Relaxed structures from a DFT study of a free-standing (001) film of 6 cation layers cut from tetragonal (P42/nmc) Hf0.5Zr0.5O2; indexed on a 3.6 × 3.6 × 5.2 Å cell, Hf and Zr in alternate planes, with 1 × (O replaced by NH) on each face per 26 Å² cell

They can include metastable forms, forms that only their symmetry keeps from distorting, and reference structures, such as a clean host or a free molecule. Many lattices were held, and may come from another functional. Learned potentials proposed many of the starting structures, and made any amorphous part.

A film (2 H, 6 Hf, 2 N, 22 O and 6 Zr atoms), relaxed in r2SCAN+rVV10:
38
Lattice="5.0628 0 0 0 5.0632 0 0 0 31.4" pbc="T T F"
H 3.707 3.663 6.978
N 3.714 3.745 7.995
O 1.213 1.375 8.231
Zr 2.494 0.044 9.035
Hf 5.002 2.57 9.213
O 1.07 4.068 9.936
O 3.716 1.24 10.154
O 3.721 3.776 10.649
O 1.073 1.585 10.948
Hf 5.006 5.041 11.614
Zr 2.598 2.534 11.872
O 1.578 4.255 12.51
O 3.987 1.28 12.875
O 3.996 3.814 13.239
O 1.585 1.752 13.642
Zr 2.615 5.053 14.238
Hf 5.003 2.529 14.537
O 0.976 4.263 15.139
O 3.668 1.259 15.542
O 3.668 3.791 15.858
O 0.976 1.732 16.262
Hf 5.003 5.061 16.864
Zr 2.615 2.523 17.163
O 1.586 4.286 17.758
O 3.997 1.285 18.161
O 3.988 3.814 18.525
O 1.579 1.727 18.892
Zr 2.6 0.005 19.528
Hf 5.007 2.514 19.787
O 1.073 4.121 20.453
O 3.721 1.249 20.751
O 3.717 3.777 21.246
O 1.069 1.542 21.466
Hf 5.001 0.044 22.187
Zr 2.494 2.581 22.365
O 1.214 3.913 23.17
N 3.714 1.22 23.406
H 3.704 1.136 24.422
